KAgCdSeS (P-1); vdW-DF3-opt2 (remark: doubtful: it includes the strain energy of another functional's geometry); enthalpy of mixing ΔH$_{mix}$ from the P2/c end members KAgCdSe$_{2}$ and KAgCdS$_{2}$ -0.338 meV per atom